[r²SCAN+rVV10] one yttrium atom on a free-standing, defect-free hexagonal BN monolayer, transition state for permeation through the layer: distance from the sheet's mid-plane = 0.05 Å, Bader charge of Y = 1.88 e, Hirshfeld moment of Y = 0.05 μB, net spin moment = 1 μB, shortest Y-N distance = 2.12 Å, shortest Y-B distance = 2.23 Å
[r²SCAN+rVV10] P42/nmc tetragonal ZrO2 containing 3.12% strontium and 3.12% tungsten on the metal sites, fully relaxed, single Zr30SrWO64 SQS (remark: not checked against measurements): mean optical permittivity = 5.07
[transition-state theory on rev-vdW-DF2//r²SCAN+rVV10] methylated amorphous SiO2 (a model of SiOCH), with 2.8 Si-CH3 and 1.4 OH per nm², (1-ethyl-1,4-cyclohexadiene)(ethylbenzene)ruthenium adsorbed on a full inhibitor layer of bis(dimethylamino)dimethylsilane (bound by SiMe2(NMe2)2 + H* → SiC4H12N* + C2H7N; 0.7 per nm²), 1.45 nm² cell (remark: not checked against measurements; one patch of a glass that a learned potential made; the slab may have a lower form; with estimated vibrations): log10 of the rate constant of molecular desorption in s⁻¹ (150 °C) = 12.6
[r²SCAN+rVV10] freestanding (101)-oriented tetragonal HfO2 (P42/nmc) thin film with a thickness of 5 cation layers, indexed with a = 3.6 Å, b = 3.6 Å, c = 5.2 Å, coverage of 3 NH3 per 45 Å² on each surface (remark: not checked against measurements; it may have no barrier to the lower form; only metastable): mean cation Bader charge in cation layer 1 (counted from the surface, mean of both faces) = 2.64 e, mean cation Bader charge in cation layer 2 (counted from the surface, mean of both faces) = 2.66 e, mean cation Bader charge in cation layer 3 (counted from the surface, mean of both faces) = 2.67 e
[rev-vdW-DF2//r²SCAN+rVV10] amorphous Al2O3 with 7.2 OH per nm², reaction [C6H13S]* + MoO2Cl2 → Cl* + [C6H13S]MoO2Cl at a full inhibitor layer of hexanethiol (bound by HexSH + OH* → C6H13S* + H2O; 4.5 per nm²), 1.11 nm² cell (remark: not checked against measurements; one patch of a glass that a learned potential made; the separated products may be too high; the slab has a lower form): reaction energy (from the separated reactants to the separated products) = 0.20 eV
[r²SCAN-D4//ωB97X-D3(BJ)] the gas-phase dissociative ionization e⁻ + MnO2F → MnO2⁺ + F + 2 e⁻ (remark: not checked against measurements; the double hybrid and the other functionals disagree; a ground state's spin is unsure): thermochemical threshold energy at 0 K = 14.77 eV
[HSE] β-Ga2O3 (C2/m), interstitial Ta (remark: this charge state isn't settled): distance from the Ta atom to its nearest neighbour, O (charge +5) = 1.97 Å, distance from the Ta atom to its nearest neighbour, O (charge +3) = 1.90 Å
[optB88-vdW//rev-vdW-DF2] CCHCHC on the (211) surface of iridium precovered with 5.5 oxygen atoms per nm², simulation cell of 1.09 nm² in the surface plane (remark: the same calculation in rev-vdW-DF2 missed its lab check on clean surfaces): formation energy (against CH4(g) and H2(g)) = 4.54 eV, change in adsorption energy from the clean surface (positive if weaker) = 0.62 eV